When a (010)-oriented slab of Y3FeAg (thickness ≈ 8 Å, indices referred to the ordered cell, Au substituted for the outermost Ag) is calculated with r²SCAN (remark: doubtful), the WF is 2.96 eV.
We ran r²SCAN+rVV10 on InAu2SnBi (C2/m, no. 12) and found that its average DOS within approximately ±0.2 eV of the Fermi level is 0.396 states/eV per atom.
We ran GGA-PBEsol on a (100) film of Hf4Se (about 8 Å thick) and found that its a is 4.119 Å, its cell parameter along the b axis is 6.077 Å, its mean distance to the closest neighbouring atom is 2.915 Å and its geometric thickness (center to center of the outermost atoms) is 6.045 Å.
When BaIn2Ir4Sn4 (I-42m, no. 121) is calculated with HSE06 (remark: doubtful: it includes the strain energy of another functional's geometry), the formation energy is -0.55 eV per atom.
We ran LDA on BaPdGa6 (P4/mmm) and found that its average DOS within approximately ±0.4 eV of the Fermi level is 0.331 states/eV per atom.
When a neutral native indium interstitial in Ba3In4Ge2 (C2/m, no. 12) (27-atom supercell) is calculated with SOGGA, the average DOS within approximately ±0.4 eV of the Fermi level is 0.440 states/eV per atom.
When TiMnFePt(1 1 0) (F-43m, no. 216) (t_film = 4.2 Å) is calculated with GGA-PBEsol (remark: doubtful), the specific surface energy is 2.15 J m⁻².
When Ag3Al(11-20) (R-3m, no. 166) (t_film = 7.2 Å) is calculated with r²SCAN, the mean distance to the closest neighbouring atom is 2.727 Å, the slab thickness d between the centres of the outermost atoms is 5.746 Å and the shortest interatomic distance is 2.676 Å.